{"compound": "BaCaHf2O6", "space_group": "Imm2", "system": "neutral v_{O} defect (site 2 of 3), 30-atom supercell, referenced to the pure elements", "method": "OFR2", "remark": "doubtful: it includes the strain energy of another functional's geometry", "defect formation enthalpy ΔH_f [eV]": 6.80}
{"compound": "BaCaSn2O6", "space_group": "Pmn21", "system": "N substituting for O (site 1 of 4), 1 in 24", "method": "DFT (PBEsol)", "unit-cell parameter a [Å]": 8.078, "length of lattice vector b [Å]": 5.786, "cell length c [Å]": 5.723, "average distance from the impurity site to the 2 nearest atoms [Å]": 2.095, "relative change in volume per atom [%]": 0.533}
{"compound": "BaAu3Si", "space_group": "I4mm", "system": "neutral v_{Au} defect (9-fold site), 25-atom supercell, referenced to the pure elements", "method": "SevenNet-0 (machine-learned potential)", "defect formation enthalpy ΔH_f [eV]": 0.38}
{"compound": "Ge3O4", "system": "(010) surface slab, thickness ≈ 12 Å", "method": "r2SCAN meta-GGA", "electron affinity χ [eV]": 4.02}
{"compound": "Pb2CdSeTe2", "space_group": "C2/m", "system": "(110) surface, 4.2 Å film", "method": "TM", "computed smallest valence-to-conduction band gap at the same k-point [eV]": 1.630}
{"compound": "Pd9ZnBi2", "space_group": "P4/mmm", "system": "neutral Pd_{Bi} defect, 24-atom supercell, referenced to the pure elements", "method": "DFT-LDA", "remark": "doubtful: it includes the strain energy of another functional's geometry", "defect formation enthalpy ΔH_f [eV]": 1.88}
{"compound": "SrCuIn3", "space_group": "I4mm", "method": "MACE-MPA-0 (machine-learned potential)", "frequency of the lowest Γ-point optical mode (negative values denote imaginary frequencies) [1/cm]": 58.30}
{"compound": "Sc2IrNi3", "space_group": "R-3m", "method": "r2SCAN+rVV10", "DOS within ~0.4 eV of E_F [states/eV per atom]": 0.844}